Computed values

- Ga3AlNP3 (space group Amm2): HSE06 theoretical lowest direct bandgap 0.246 eV
- magnesium hafnium zirconium nitride (Mg2HfZrN4) (space group P2/m), +2% (001) biaxial strain: GLLB-SC theoretical lowest direct bandgap 2.642 eV
- In7GaTe3Se5 (space group P3m1): PBEsol0 theoretical lowest direct bandgap 1.180 eV
- GeSiO4 (space group Cmmm), at the lattice parameters of SnSiO4: PBEsol theoretical lowest direct bandgap 1.091 eV
- RbPH (space group P1), at the lattice parameters of CsPH: SCAN theoretical lowest direct bandgap 2.143 eV
- Ba3As2Sb (space group P-62m), -1.2% (10-10) biaxial strain: HSE06 theoretical lowest direct bandgap 1.105 eV, total energy per atom referenced to zero strain 1.919 meV/atom, mean in-plane stress (negative in compression) -0.629 GPa
- PdS6Br2 (space group P-1): rev-vdW-DF2 theoretical lowest direct bandgap 0.945 eV
- C28H24N2O4S4 (space group P-1), at 2 GPa: r2SCAN+rVV10 (remark: doubtful: the cell isn't fully relaxed) theoretical lowest direct bandgap 1.313 eV
- zinc indium sulfide (Zn2In2S5) (space group R3m), -0.75% (11-20) biaxial strain: HSE06+D3 theoretical lowest direct bandgap 1.099 eV, total energy per atom referenced to zero strain 0.914 meV/atom, mean in-plane stress (negative in compression) -0.743 GPa; vs lab value: unstrained Zn2In2S5 (IIIa, R3m): band gap = 2.7 eV (300 K, direct, E perpendicular to c, absorption)
- Lu2SSe2 (space group Immm), uniaxial strain ε = +2% along [001]: CAM-B3LYP theoretical lowest direct bandgap 5.180 eV
- Al3Ga4P6As (space group R3m): evGW0@r2SCAN theoretical lowest direct bandgap 2.522 eV
- CuGaTeS (space group Cc), -2% (001) biaxial strain: TASK theoretical lowest direct bandgap 1.464 eV
- GeBr4 (germanium(IV) bromide) (space group C2/c), external pressure of 8 GPa: HSE06+D3 theoretical lowest direct bandgap 3.918 eV, directionally averaged hole effective mass (harmonic mean) 0.600 m0
- calcium cobalt fluoride (CaCoF5) (space group C2/m): PBEsol0 theoretical lowest direct bandgap 5.131 eV, largest single-site spin moment (m_max) 3.295 μB
- CdMgSSe (space group Pmm2): HSE06 theoretical lowest direct bandgap 2.506 eV
- Ca8BiAsTe4Br2 (space group C222): vdW-DF-cx theoretical lowest direct bandgap 0.902 eV